formula  symmetry  case  theory  calculated band gap [eV]  experiment
Ni2Te  Cmcm  (010) plane strained biaxially by +0.5%  DFT-LDA  0.0  -
Al4Ti3W  C2/m  -  HISS  0.0  -
CuRuY  Imma  (001) plane strained biaxially by +1%  HSE06 hybrid DFT  0.0  -
Sc2Se  P63/mmc  -  r2SCAN+rVV10  0.0  -
Br6Cu2Te  R-3  [1-100] axis strained by +2.4%, remaining dimensions unchanged  HSE06+D3  2.4  -
Au2S  Pn-3m  at 1 GPa  M05-2X  5.3  -
BaNa2SiTe4  I-42m  in the unit cell of Na2BaSiSe4  DFT (PBEsol)  0.7  -
K2NiF4-type Ca2SiO4  I4/mmm  +2% biaxial strain in the (100) plane  r2SCAN meta-GGA  4.8  -
Ca2AgAl7  P4mm  -  SG4  0.0  -
B4N3P  Cm  (001) plane strained biaxially by -1%  evGW0@r2SCAN  1.8  -
Au2AgIn  I4/mmm  -  HSE06 hybrid DFT  0.0  -
Nowotny–Juza AsLiZn  -  -  SCAN+rVV10  1.1  band gap 1.5 eV (direct)
BiBr5IInRb2  P1  -  DD-r2SCANH+SOC  1.0  -
BaPdSrZn  R3m  in the unit cell of BaSrPdAl  rev-vdW-DF2  0.0  -
Br2Cs2K2O  I4/mmm  -  SCAN  1.6  -
γ-O2Se  -  -  rVV10  3.3  -